| Crystal | Space group | Case | Theory | Result |
|---|---|---|---|---|
| NiBi$_{2}$ | P$\bar{3}$m1 | - | r2SCAN+rVV10 | states at Fermi level with spin-orbit coupling 0.55 per eV per atom |
| TmCuGe (0001) | P6$_{3}$/mmc | Tm-terminated, with CuGe beneath | r2SCAN | work function 3.15 eV |
| ZnMoO4 | P2/c | neutral O vacancy, site 4g at 0.28 0.39 0.06, O-rich | r2SCAN | formation energy 4.40 eV |
| PtTe2 | P63mc | - | r2SCAN+rVV10 | exfoliation energy 24.4 meV/Å²; exfoliation energy 113 meV/atom; layer ionisation energy 4.91 eV |